## HCOOH* → CHOH* + O* on Ir(111) precovered with 2.9 CH2CHCH2/nm², slab area 1.03 × 10⁻¹⁴ cm² per cell
r2SCAN+rVV10//rev-vdW-DF2 results
remark: the same calculation in rev-vdW-DF2 missed its lab check on clean surfaces' barriers
activation barrier from the adsorbed reactant: 0.94 eV
reverse activation barrier from the separately adsorbed products: 0.74 eV
energy of the transition state less that on the clean surface, both relative to the gas: 0.10 eV